| crystal | space group | system | functional | remark | result |
|---|---|---|---|---|---|
| ordered Zr0.2Ti0.8N | C2/m | Sn substituting for Ti (site 2 of 2), 1-in-12 replacement | r2SCAN | - | lattice constant a 10.19 Å; lattice constant b 3.069 Å; lattice constant c 7.538 Å; mean distance from the doped site to its 6 nearest neighbours 2.170 Å; change in volume per atom 2.211 % |
| As2 Ga1 In2 Sb1 | P3m1 | neutral Sb vacancy, 24-atom host supercell | PBE+D3(BJ) | - | density of states within about 0.4 eV of the Fermi level 0.186 states/eV per atom |
| barium manganate(V) (Ba3Mn2O8) | R-3m | neutral O vacancy (5-fold site), 26-atom host supercell | PBEsol | - | net spin moment of the cell 10 μB |
| Ba2 Cl2 P1 Rb1 | P-6m2 | - | r2SCAN | - | mean electron effective mass 0.42 m_e |
| Al4 As1 P1 Sb2 | P1 | neutral Sb vacancy (site 2 of 2), 32-atom host supercell | PBEsol | doubtful | net spin moment of the cell 0.179 μB; largest spin moment on one atom 0.012 μB |
| ordered InSe0.75S0.25 | C2/m | - | PET-OMAD-S+D3(BJ) (machine-learned potential) | - | shear modulus (Hill average) 17.24 GPa; Young's modulus (Hill average) 44.45 GPa; Poisson's ratio (Hill average) 0.289 |
| Ag1 Cu1 In4 | I422 | (100) facet, t_film = 13.7 Å | PBE | - | density of states within about 0.2 eV of the Fermi level 0.450 states/eV per atom |
| In1 Tl1 | R-3m | (11-20) facet, t_film = 8.7 Å | PBE | - | mean distance to the nearest neighbour 3.290 Å; distance between the film's outermost nuclei 6.911 Å; shortest distance between two atoms 3.154 Å |
| β-brass (CuZn) | - | (110) facet, t_film = 10.5 Å | r2SCAN+D3(BJ) | - | work function 4.72 eV |
| In1 S1 Se2 Y1 | - | Ca substituting for Y in a sheet, 25% Ca substitution | r2SCAN | - | largest spin moment on one atom 0.068 μB |
| HfTiO4 | P-421m | (100) surface, 4.7 Å film | LDA | - | surface energy 1.27 J/m2 |
| Mo1 Nb1 | Cmmm | (100) facet, t_film = 8.1 Å | SevenNet-l3i5 (machine-learned potential) | - | surface energy 2.55 J/m2 |
| Cl1 K4 P1 | R-3m | - | PBEsol | - | lattice constant a 5.522 Å; lattice constant c 25.42 Å |
| Nb1 S2 Se2 Tl3 | Fmm2 | neutral S-on-Tl antisite defect (6-fold site), 32-atom host supercell | PBE | - | mean outward shift of the defect site's first shell of neighbours 0.240 Å; largest shift of a host atom 1.114 Å |
| LiSbTe2 | P-3m1 | (10-10) surface, 14.8 Å film | PBE | - | ionization energy 4.91 eV |
| Co1 Ni1 | R-3m | (10-10) facet, t_film = 5.6 Å | SevenNet-l3i5 (machine-learned potential) | - | surface energy 2.63 J/m2 |
| Hf1 O8 Si2 Sn1 | I-4m2 | In substituting for Si (site 1 of 2), 1-in-6 replacement | LAK | doubtful: it includes the strain energy of another functional's geometry | substitution energy 7.77 eV |
| Mo1 Ni1 | P4/mmm | (101) facet, t_film = 12.8 Å | PBE | doubtful: it includes the strain energy of another functional's geometry | surface energy 2.25 J/m2 |
| bismuth selenochloride (BiSeCl) | Pnma | - | HSE06@PBE | - | theoretical smallest direct gap 2.326 eV |
| Co1 Cu2 Mn4 Ni1 Sb4 | I-42m | - | MS2 | - | density of states within about 0.4 eV of the Fermi level 0.268 states/eV per atom; spin polarisation near the Fermi level 54.27 %; largest spin moment on one atom 3.937 μB |
| ordered Hf0.5Ti0.5Si | Pmc2_1 | (010) facet, t_film = 10.2 Å | PBEsol | - | work function 3.99 eV |
| Al1 Se2 Te2 V1 | Pm | atomically thin sheet, 1L | PBE+D3(BJ) | doubtful | work function 5.18 eV |
| Pt1 S2 Se4 Sn2 | Cm | - | PET-OMAD-S+D3(BJ) (machine-learned potential) | without LO-TO splitting | highest zone-center phonon frequency 293 cm-1 |
| CaHfIrZn | F-43m | (110) surface, 9.4 Å film | PBEsol | - | mean distance to the nearest neighbour 2.698 Å; distance between the film's outermost nuclei 8.801 Å; shortest distance between two atoms 2.609 Å |